DFT results

aqueous [GaCl5]²⁻ ion, trigonal-bipyramidal geometry, singlet state | ωB97M-V/SMD//B3LYP-D4 with no outer waters | lowest Wiberg bond order from Ga to Cl 0.55 | highest Wiberg bond order from Ga to Cl 0.71